Computed values

Q: What does RPBE ΔSCF on r²SCAN+rVV10 geometries give for a surface Ir atom (bonded to O and 9 Ir, and to N of the adsorbate; 1.1 Å below the adsorbate-free surface's top heavy atom) beside intact adsorbed aniline on Ir(111), with a quarter layer of O in fcc hollows (2×2) (coverage 0.98 per nm²) (remark: its lab check passed, but had no case like this; a bond of the surface opens)?
A: The iridium 4f7/2 electron binding energy below the Fermi level after calibration against a single experimental peak is 60.91 eV and the Ir 4f7/2 relative binding energy (substrate line set to zero) is 0.11 eV.